Computed values

Q: What does r²SCAN give for HfSb (Cmcm)?
A: The atomic volume is 22.9 Å3/atom.

Task: estimate the r²SCAN result for Na2PbNpS4 (P2/m).
Answer: atomic volume 24.2 Å3/atom